Simulation summary

Calculations on H2 adsorbed on a full inhibitor layer of butanoic acid (bound by nPrCOOH + OH* → C4H7O2* + H2O; 4.5 per nm²) on amorphous Al2O3 with 7.2 OH per 100 Å² of surface (1.11 nm² periodic slab, gas held at 10 Pa) with transition-state theory on ωB97M-V//r2SCAN+rVV10 (remark: r2SCAN+rVV10 missed its lab check on layers' densities and losses; one patch of a glass that a learned potential made; the reference surface relaxed to a lower form; the slab has a lower form) yield a base-10 logarithm of the equilibrium fractional coverage of the intact adsorbate at 250 °C, without reactions of -8.3.
With rev-vdW-DF2//r2SCAN+rVV10, we obtain for the reaction Mo(cht)(CO)3 → Mo(cht)(CO)2* + CO* (Mo(cht)(CO)3 = tricarbonyl(cycloheptatriene)molybdenum) at a full inhibitor layer of pyridine (bound by pyridine → C5H4N* + ½ H2; 4.7 per nm²) on bare W(110) (1.48 nm² cell) (remark: not checked against measurements; a higher saddle may lie on the way; the inhibitors move aside, over an unknown barrier) a transition-state energy relative to the separated reactants of 2.41 eV, an activation barrier relative to the adsorbed state of 2.95 eV and a transition-state destabilization by the inhibitor (positive if raised), inhibited minus uninhibited surface at their respective best sites of 7.63 eV.
Calculations on the reaction acetone → acetone* (bound by its C and its O) on amorphous HfO2 with 6.7 OH per 100 Å² of surface (supercell area of 1.19 nm²) with optB88-vdW//r2SCAN+rVV10 (remark: r2SCAN+rVV10 missed its lab check on barriers; one patch of a glass that a learned potential made) yield an activation barrier relative to the adsorbed state of 0.54 eV and a transition-state energy relative to the separated reactants of -0.54 eV.
Calculations on bis(cyclopentadienyl)cobalt adsorbed on a full inhibitor layer of acetylacetone (enol) (bound by Hacac → C5H7O2* + ½ H2; 2.5 per nm²) on clean (0001) facet of Ru (supercell area of 1.57 nm²) with transition-state theory on r2SCAN+rVV10 (remark: not checked against measurements; with estimated vibrations) yield an activation energy for molecular desorption from the Arrhenius equation at 250 °C of 0.78 eV, a log10 of the frequency factor for molecular desorption in s⁻¹ at 250 °C of 16.5, a 150 °C rate constant for desorption as the intact molecule, as log10(k/s⁻¹) of 7.2, a 250 °C rate constant for desorption as the intact molecule, as log10(k/s⁻¹) of 9.0 and a 350 °C rate constant for desorption as the intact molecule, as log10(k/s⁻¹) of 10.2.
Calculations on the reaction [C6H5N]H* + AlH3(NMe3) → [C6H5N]AlH2(NMe3)* + H2 (AlH3(NMe3) = trihydrido(trimethylamine)aluminium) at a full inhibitor layer of aniline (bound by aniline → C6H6N* + ½ H2; 4.5 per nm²) on bare TiN(100) (1.78 nm² cell, gas at 10 Pa) with transition-state theory on rev-vdW-DF2//r2SCAN+rVV10 (remark: not checked against measurements; its electronic state is in doubt; with estimated vibrations) yield a log10(net TOF / s⁻¹) at 150 °C, without competing reactions of -24.0, a log10(net TOF / s⁻¹) at 250 °C, without competing reactions of -19.3 and a log10(net TOF / s⁻¹) at 350 °C, without competing reactions of -16.2.
With HSE06-D3(BJ)//r2SCAN+rVV10, we obtain for the reaction Ru(C5H5)* + H2 → RuH(C5H5)* + H* (with that H on an atom that held the fragment) on amorphous Ta2O5 with 4.7 OH per nm², carrying the product of O-H* + RuCp2 → O-Ru(C5H5)* + CpH (1.27 nm² cell) (remark: not checked against measurements; a bond of the adsorbed molecule is much longer than in the gas; one patch of a glass that a learned potential made; the adsorbed and transition states count from slightly different forms of the surface; the slab has a lower form) an activation barrier relative to the adsorbed state of 1.24 eV.
With r2SCAN+rVV10, we obtain for bis(ethylcyclopentadienyl)ruthenium adsorbed on clean (110) facet of Ta (supercell area of 1.23 nm²) (remark: the adsorbed molecule has a nearly broken bond) a shortest Ru–Ta distance between the molecule and the surface (Ru in the molecule, Ta in the surface) of 2.58 Å, a shortest C–Ta distance between the molecule and the surface (C in the molecule, Ta in the surface) of 2.22 Å, a maximum fractional increase in the molecule's Ru-C bond length upon adsorption of 110 % and a net molecular charge in the adsorbed state (Bader partitioning) of -2.65 e.
With transition-state theory on rev-vdW-DF2//r2SCAN+rVV10, we obtain for the reaction Co(CO)3(NO) → Co(CO)2(NO)* + CO at a full inhibitor layer of (dimethylamino)trimethylsilane (bound by SiMe3(NMe2) + H* → SiC3H9* + C2H7N; 2.8 per nm²), less one molecule per cell, on amorphous SiO2 with 4.1 OH per 100 Å² of surface (1.45 nm² periodic slab, gas held at 10 Pa) (remark: not checked against measurements; from a constrained structure, not a true saddle; one patch of a glass that a learned potential made; the slab has a lower form; with estimated vibrations) a log10(net TOF / s⁻¹) at 150 °C, without competing reactions of -13.1, a log10(net TOF / s⁻¹) at 250 °C, without competing reactions of -10.5 and a log10(net TOF / s⁻¹) at 350 °C, without competing reactions of -8.7.
Calculations on the reaction [C4H11O3Si]H* + Hf(NMe2)4 → [C4H11O3Si]Hf(NMe2)3* + HNMe2 (Hf(NMe2)4 = tetrakis(dimethylamido)hafnium) at a full inhibitor layer of butyltrihydroxysilane (bound by Si(nBu)(OH)3 → SiC4H11O3* + ½ H2; 5.4 per nm²) on clean (111) facet of Cu (1.48 nm² periodic slab, gas held at 10 Pa) with transition-state theory on r2SCAN+rVV10 (remark: not checked against measurements; from a constrained structure, not a true saddle; the reference layer relaxed to a lower form; with estimated vibrations) yield a log10 of the pre-exponential factor for the reaction from the adsorbed state in s⁻¹ at 250 °C of 9.9 and a log10 of the first-order rate constant for reaction of the adsorbed species, in s⁻¹, at 250 °C of -34.8.
Calculations on bis(ethylcyclopentadienyl)ruthenium adsorbed on a full inhibitor layer of butanethiol (bound by BuSH + NH2* → C4H9S* + NH3; 3.4 per nm²) on Si(100)-(2×1), with one NH2 and one H on each dimer, and every NH2 on the same side of the row (1.18 nm² cell) with rev-vdW-DF2//r2SCAN+rVV10 (remark: not checked against measurements) yield a molecular adsorption energy (negative if bound) of -0.62 eV.
Calculations on the initial uptake of Si2H6 with no inhibitor on H-terminated Ge(100)-(2×1) (one H per dimer atom) vs. a-SiO2 (4.1 OH/nm²) (P_prec = 10 Pa) with transition-state theory on optB88-vdW//r2SCAN+rVV10 (no better than guessing on published processes) (remark: r2SCAN+rVV10 missed its lab check on sticking probabilities; first steps on ideal surfaces, not a film's selectivity; one patch of a glass that a learned potential made; the slab has a lower form; this approach missed its lab check on selectivity) yield a log₁₀[r_uptake(H-terminated Ge)/r_uptake(SiO2)] at 400 °C of -0.3, a log₁₀[r_uptake(H-terminated Ge)/r_uptake(SiO2)] at 500 °C of 0.1 and a log₁₀[r_uptake(H-terminated Ge)/r_uptake(SiO2)] at 600 °C of 0.3.
With transition-state theory on r2SCAN+rVV10, we obtain for the reaction Si(nPr)(OMe)3 → C6H15O3Si* + H* (by C-H scission, with the H going to the surface's N; Si(nPr)(OMe)3 = trimethoxy(propyl)silane) on bare c-TaN(100) (distorted) (1.54 nm² periodic slab, gas held at 10 Pa) (remark: this method missed its lab check on sticking probabilities; a structure isn't fully relaxed; the ideal slab's distortion is peculiar to this cell; the product can fall back, so it assumes a further step that takes 1 s; with estimated vibrations) a log10(net TOF / s⁻¹) at 150 °C, without competing reactions of -6.5, a log10(net TOF / s⁻¹) at 250 °C, without competing reactions of -5.5, a log10(net TOF / s⁻¹) at 350 °C, without competing reactions of -4.9 and a log10(net TOF / s⁻¹) at 450 °C, without competing reactions of -4.5.
Calculations on the reaction MoF6 → MoF4* + F* + F* at a full inhibitor layer of trimethoxy(propyl)silane (bound by Si(nPr)(OMe)3 → SiC5H13O2* + CH2O* + ½ H2; 2.0 per nm²), less one molecule per cell, on bare Mo(110) (1.54 nm² cell) with rev-vdW-DF2//r2SCAN+rVV10 (remark: not checked against measurements; its electronic state is in doubt) yield a ΔE_rxn (separated reactants → adsorbed products) of -4.23 eV.
Calculations on the reaction [C4H9S]* + HfCl4 → Cl* + [C4H9S]HfCl3 at a full inhibitor layer of butanethiol (bound by BuSH → C4H9S* + ½ H2; 5.7 per nm²), less one molecule per cell, on bare Ir(111) (1.59 nm² cell) with optB88-vdW//r2SCAN+rVV10 (remark: not checked against measurements; from a constrained structure, not a true saddle; the top may be a constrained point on the way into the layer) yield a transition-state energy relative to the separated reactants of 0.78 eV.
Calculations on the reaction Cl* + MoF6 → F* + MoF5Cl on β-Si3N4(0001) with 6.0 Cl and 6.0 NH per nm² (1.50 nm² cell) with rev-vdW-DF2//r2SCAN+rVV10 (remark: not checked against measurements) yield a ΔE_rxn (separated reactants → adsorbed products) of -0.62 eV, a reaction energy between isolated reactants and isolated products of -0.35 eV and a by-product desorption energy of 0.27 eV.
With transition-state theory on rev-vdW-DF2//r2SCAN+rVV10, we obtain for the reaction [C4H9O3P]H* + Ru(EtCp)2 → [C4H9O3P]Ru(EtCp)* + EtCpH (Ru(EtCp)2 = bis(ethylcyclopentadienyl)ruthenium) at a full inhibitor layer of butylphosphonic acid (bound by BuPO3H2 → PC4H10O3* + ½ H2; 5.4 per nm²) on clean (0001) facet of Co (1.47 nm² periodic slab, gas held at 10 Pa) (remark: not checked against measurements; from a constrained structure, not a true saddle; with estimated vibrations) a log10 of the first-order rate constant for reaction of the adsorbed species, in s⁻¹, at 250 °C of -62.6.
Calculations on the reaction O-H* + Ru(tmm)(CO)3 → O-Ru(CO)3(tmm·H)* (Ru(tmm)(CO)3 = tricarbonyl(trimethylenemethane)ruthenium) at a full inhibitor layer of ethanol (bound by EtOH + OH* → C2H5O* + H2O; 3.4 per nm²) on amorphous MoO3 with 4.1 × 10¹⁴ OH/cm² (model of Mo native oxide) (1.46 nm² periodic slab, gas held at 10 Pa) with transition-state theory on rev-vdW-DF2//r2SCAN+rVV10 (remark: not checked against measurements; from a constrained structure, not a true saddle; one patch of a glass that a learned potential made; with estimated vibrations) yield an Arrhenius activation energy of the reaction from the adsorbed state at 250 °C of 0.70 eV, a log10 of the first-order rate constant for reaction of the adsorbed species, in s⁻¹, at 250 °C of 6.4, a lg(k_rev/s⁻¹), T = 250 °C of 3.4 and a log10 of forward reaction events per site per second at 250 °C, disregarding the reverse reaction of -2.5.